{"compound": "Ba8CrNb7O28", "space_group": "Cm, No. 8", "method": "r²SCAN", "shear modulus [GPa]": 14, "Young's modulus [GPa]": 39}
{"compound": "NaSn2S3", "space_group": "Immm, No. 71", "method": "r²SCAN+rVV10", "shear modulus [GPa]": 30, "Young's modulus [GPa]": 76}
{"compound": "IrPt", "space_group": "R-3m", "method": "r²SCAN+D4", "shear modulus [GPa]": 126, "Young's modulus [GPa]": 336}
{"compound": "Cd4MnTe4Se", "space_group": "I-4, No. 82", "method": "r²SCAN+rVV10", "shear modulus [GPa]": 13, "Young's modulus [GPa]": 37}
{"compound": "CaAgF3", "space_group": "R3c, No. 161", "method": "r²SCAN", "shear modulus [GPa]": 17, "Young's modulus [GPa]": 46}
{"compound": "Ba(SCN)Cl", "space_group": "P21/m", "method": "r²SCAN", "shear modulus [GPa]": 14, "Young's modulus [GPa]": 35}
{"compound": "Ag2GeSeS2", "space_group": "Cmc2_1, No. 36", "method": "GGA-PBEsol", "shear modulus [GPa]": 16, "Young's modulus [GPa]": 44}
{"compound": "zirconium digermanide", "space_group": "Cmcm, No. 63", "method": "r²SCAN", "shear modulus [GPa]": 80, "Young's modulus [GPa]": 194}